Simulation summary

perovskite CaTiO3 with 2 Ca replaced by Na and 2 Ti by Ta in a supercell of 8 formula units, one special quasirandom structure, stress-free; HSE06 on r2SCAN+rVV10 geometries (remark: not checked against measurements; the perovskite cell's tilts and polarity may come from its cation order); relative energy ΔE referenced to 0.75 perovskite CaTiO3 and 0.25 perovskite NaTaO3 31.3 meV per formula unit
reaction Al(C2H5)2(acac)* → Al(C2H5)(acac)* + C2H5* on Al/Cu-terminated η2-CuAl(001) (axes b < c < a), acac: acetylacetonate; rev-vdW-DF2 (remark: this method puts whole depositions too far uphill); energy of reaction with all species adsorbed separately -0.60 eV